PBEsol gives RaCrS₂ in P4/nmm (+4.5% biaxial strain in the (001) plane, other dimensions held) a strain energy Es of 43.89 meV per atom and an average in-plane stress (tensile positive) of 5.901 GPa. HSE06 predicts that Be₂SbN₃ in Cmc2₁ has a D_calc of 5.250 g/cm3, an average nearest-neighbor distance of 1.793 Å, an a of 9.071 Å, a cell parameter along the b axis of 5.179 Å and a lattice parameter c of 4.896 Å. rVV10 gives Fe2Ga2S5 in P-3m1 (remark: not the ground state) a mean atomic volume of 19.3 Å³/atom. HSE06@PBE gives ZrSnSe₂S₂ in P4̄ (at 1.5 GPa) a calculated E_gap of 1.96 eV. r2SCAN gives Mg₄SSe₃ in Amm2 (+1.2% biaxial strain in the (001) plane) a mh* (harmonic average over directions) of 0.696 m0, a strain energy Es of 1.053 meV per atom and an average in-plane stress (tensile positive) of 0.561 GPa. MACE-MPA-0 (machine-learned potential) predicts that Ca₂PdAu₃Cd₂ in P3m1 (on the lattice of Ca2PdAu3In2) has a bulk elastic modulus of 56 GPa. r2SCAN predicts that In₅GaN₄Sb₂ in Pmm2 has a mean atomic volume of 20.1 Å³/atom. vdW-DF-cx predicts that GaSeF in C2/m has a ΔHf of -1.47 eV per atom.